Computed values

formula & symmetry & theory & remark & heat of formation [eV per atom] \\
\hline
Mo-Al compound MoAl$_{2}$ & Cmmm & PET-OMat-S (machine-learned potential) & - & -0.18 \\
Mg-Au-Al compound MgAuAl & Cmcm & DFT (r2SCAN) & - & -0.45 \\
cesium potassium iodide CsK$_{2}$I$_{3}$ & P$\bar{3}$m1 & DFT-PBEsol & - & -1.64 \\
gallium aluminum nitride Ga$_{7}$AlN$_{8}$ & R3m & DFT (LDA) & doubtful: it includes the strain energy of another functional's geometry & -1.09 \\
Sr-Gd-Au-Ga compound SrGdAu$_{2}$Ga$_{2}$ & P$\bar{3}$m1 & hybrid DFT (HSE06) & - & -0.75 \\
Ag-Sn compound AgSn$_{4}$ & I4/mmm & vdW-DF3-opt1 & - & 0.02 \\
CsGeHgRbSe$_{4}$ & I$\bar{4}$ & DFT (r2SCAN) & - & -0.82 \\
Fe-Ir-Ga compound Fe$_{3}$Ir$_{4}$Ga & P4/mmm & optB88-vdW & doubtful: it includes the strain energy of another functional's geometry & -0.06 \\